First-principles data

r²SCAN+U predicts that MnLi2GeO4 (Pmn21, #31) has a volume of 11 Å³ per atom.
DFT (r2SCAN) gives IrRhMnTi (F-43m, #216) a plasma frequency of 2.79 eV, a rms Fermi velocity of 4.57 ×10⁵ m/s, a resistivity times mean free path of 31.9 ×10⁻¹⁶ Ω m² and a spin polarisation of current of 34 %.